Simulation summary

Crystal  Space group  Functional  Reflection dip wavelength λ$_{dip}$ [nm]  Reflectance at the dip [%]
ordered Sr$_{0.5}$Ca$_{0.5}$Ni$_{2}$Ge  P$\bar{6}$m2  r2SCAN  540  42